[PBEsol on r2SCAN+rVV10 geometries] 8-formula-unit BaTiO3 perovskite supercell with 1 Si substituted for Ti, stress-free, space group Cm, pseudocubic axes a ≤ b ≤ c (remark: this method missed its lab check; functionals give different space groups): optical permittivity along a = 5.94, optical permittivity along b = 5.94, optical permittivity along c = 5.33
[rev-vdW-DF2] N absorbed interstitially just under the Si-terminated ZrSi2(021) surface, axes c < a < b, 1.6 N atoms/nm², most stable site up to 2.58 Å deep (remark: a host atom moved far off its site): height of N above the clean surface's top atoms = -0.62 Å, distance from N to the nearest Si = 1.80 Å, Bader charge of N = -2.04 e
[HSE06 + one-dimensional multiphonon theory] monoclinic hafnia, F in an interstitial position, net spin 2 μB at charge +1 and 1 μB at charge 0, in a metastable form at charge 0 (remark: the same atoms are lower as another defect; the host also self-traps holes; from an extrapolated curve; near or past the s-wave limit, so it only shows fast capture; such values missed their lab check badly, and real capture can be far faster): direct multiphonon capture cross-section at 300 K (hole capture at charge 0) = 8.9e-16 cm², direct multiphonon capture cross-section at 150 K (hole capture at charge 0) = 2.2e-16 cm², direct multiphonon capture cross-section at 450 K (hole capture at charge 0) = 1.7e-15 cm², direct multiphonon capture coefficient at 300 K (hole capture at charge 0) = 5.9e-09 cm³/s, activation energy of the capture cross-section near 300 K (hole capture at charge 0) = 0.05 eV
[PBEsol] Ir_4 on single-layer MoSe2, lowest form found, unreacted with the surface (remark: the same calculation in r2SCAN+rVV10 missed its lab check): energy per atom relative to the bulk metal = 3.26 eV, binding energy per atom against free atoms (positive if bound) = 5.12 eV
[RPBE + defect scattering theory] cubic molybdenum (Im-3m, No. 229), substitutional P: residual resistivity in the dilute limit = 6.73 μΩ cm per at.%
[r2SCAN] sigma-5 (310)[001] symmetric tilt grain boundary in fcc Cu with Ag impurity, substituting for Cu 2.1 Å from the boundary plane, one solute atom per 0.81 nm² (remark: this method missed its lab check): segregation energy from a substitutional site in bulk Cu (negative if bound) = -0.18 eV
[rev-vdW-DF2] CH3F on N/Ti-terminated TiN(100) (remark: this method missed its lab check on binding energies): harmonic free energy of adsorption at 10 Pa (200 °C) = 0.69 eV, harmonic free energy of adsorption at 10 Pa (300 °C) = 0.89 eV, harmonic free energy of adsorption at 10 Pa (400 °C) = 1.10 eV
[rev-vdW-DF2//r2SCAN+rVV10] a-Si3N4 with 4.3 NH2/nm² and 4.3 NH/nm², reaction NH2* + BuNH2 → C4H10N* + NH3 (BuNH2 = butylamine), 1.16 nm² cell (remark: r2SCAN+rVV10 missed its lab check on barriers; a higher saddle may lie on the way; its edge-sharing tetrahedra may be unusually reactive; one patch of a glass that a learned potential made; the slab has a lower form): activation barrier (from the adsorbed state) = 1.69 eV, transition-state energy (relative to the separated reactants) = 0.87 eV
[PBEsol] Al3Sc (Pm-3m), Fe on Sc's site (remark: not checked against measurements): formation energy relative to that of Fe's most stable site (extreme Al-rich limit, where a native defect costs no energy) = 0.00 eV, formation energy relative to that of Fe's most stable site (extreme Sc-rich limit, where a native defect costs no energy) = 2.70 eV, formation energy relative to that of Fe's most stable site (chemical potentials midway between their two extremes) = 1.01 eV
[HSE06] SiO2 on Si(001) under 1.5% biaxial tension, Si dangling bond (backed by three Si, a centre of the Pb family) near the interface, 0.9 Å into the Si from interface 1 (remark: one site in one model): net spin moment (charge state 0) = 1 μB, length of the Si atom's shortest bond, to Si (charge state 0) = 2.302 Å, intrinsic atomic orbital (IAO) charge of the Si atom (charge state 0) = -0.08 e, largest Hirshfeld spin of one atom, on Si (charge state 0) = 0.58 μB
[LDA] α-In2Se3-structured Ga2Se3 single layer, at -2% biaxial strain, in a form with sixfold metals and the middle anion centred (AbCaB), on the polar form's lattice (remark: not checked against measurements; the gap closes away from the polar form, so it's sensitive to the k-mesh): energy relative to the polar form = 238.51 meV per 5-atom cell
[r2SCAN on r2SCAN+rVV10 geometries] porous OSG low-k dielectric (SiCOH) with Si:CH3 = 3:2 (represented by Si27C18O45H54), one Kr atom, at one cell's bottleneck, centred 2.69 Å from the nearest atom of the undisturbed glass, closest contact Kr to H 2.78 Å (remark: not checked against measurements; the glass is a bond-switching model): barrier to permeation (highest point of the easiest path through the glass, relative to the free gas) = 0.06 eV, barrier to diffusion (highest point of the easiest path through the glass, relative to the lowest site) = 0.13 eV